Computed values

With CCSD(T)//ωB97X-D3(BJ), we obtain for the gas-phase reaction Ir(CH<sub>2</sub>CHCH<sub>2</sub>)(CO)<sub>3</sub> + CH<sub>3</sub>OH → Ir(CH<sub>3</sub>O)(CO)<sub>3</sub> + CH<sub>3</sub>CHCH<sub>2</sub> (remark: the same calculation in ωB97M-V missed its lab check on transition metals' reaction enthalpies) a heat of reaction ΔH at 298 K of 38.4 kJ/mol.
With r²SCAN+rVV10, we obtain for the reaction Mo(CO)6 → Mo(CO)5* + CO at a full inhibitor layer of butyltrihydroxysilane (bound by Si(nBu)(OH)3 + OH* → SiC4H11O3* + H2O; 3.6 per nm²), less one molecule per cell, on amorphous Al2O3 with 7.2 OH per nm² (1.11 nm² cell) (remark: one patch of a glass that a learned potential made; the slab has a lower form) a Bader charge of the reacting O atom at the transition state of -1.42 e, a Bader charge of the reacting Mo atom at the transition state of 1.44 e and a Bader charge of the reacting C atom at the transition state of 1.14 e.